{"formula": "cubic V₃Si", "case": "biaxially strained by +1% in the (001) plane", "xc": "PET-OMat-S (machine-learned potential)", "energy relative to the unstrained cell [meV/atom]": 1.791, "mean in-plane stress, positive in tension [GPa]": 2.161}
{"formula": "Sc₂AlN₃", "sg": "I4/mmm, No. 139", "xc": "PET-OMat-S (machine-learned potential)", "bulk modulus [GPa]": 198}
{"formula": "CoNiSnSi", "sg": "P4mm", "case": "on the lattice of CoNiGeSi", "xc": "LAK", "mean Fermi velocity [10⁵ m/s]": 4.010}
{"formula": "HfSTe", "case": "2D sheet, +1.5% equibiaxial in-plane strain", "xc": "HSE06@PBE", "calculated smallest direct gap [eV]": 1.530}
{"formula": "SnSb₂S₂Te₂", "sg": "R3m, No. 160", "case": "biaxially strained by +1.2% in the (0001) plane", "xc": "rev-vdW-DF2", "energy relative to the unstrained cell [meV/atom]": 1.847, "mean in-plane stress, positive in tension [GPa]": 0.886}
{"formula": "Mg₆ZnSn", "sg": "P4/mmm, No. 123", "case": "keeping the Mg₆HgSn lattice", "xc": "DFT (LDA)", "density of states within about 0.2 eV of the Fermi level [states/eV per atom]": 0.404}
{"formula": "BiAl₃O₆", "sg": "Pm, No. 6", "xc": "rSCAN", "remark": "doubtful: it includes the strain energy of another functional's geometry", "formation energy [eV per atom]": -2.56}
{"formula": "TaMoGeSi3", "sg": "Amm2", "xc": "BLYP", "density of states within about 0.2 eV of the Fermi level [states/eV per atom]": 0.295}
{"formula": "W₂F₅", "sg": "Imma, No. 74", "xc": "DFT-PBEsol", "remark": "doubtful: a missing or small moment may come from starting with too little spin, or none", "density of states within about 0.4 eV of the Fermi level [states/eV per atom]": 0.860}
{"formula": "CrMnO₄", "sg": "Cmmm, No. 65", "xc": "DFT (LDA)", "calculated band gap [eV]": 0.00}
{"formula": "WSSe", "case": "2D sheet, uniaxial strain of +0.75% parallel to the shortest primitive vector", "xc": "DFT-PBEsol", "remark": "doubtful", "electron affinity [eV]": 3.33}
{"formula": "Sn₂S₃Se", "case": "2D sheet, uniaxial strain of +6% parallel to the shortest primitive vector", "xc": "DFT (LDA)", "electron affinity [eV]": 5.83}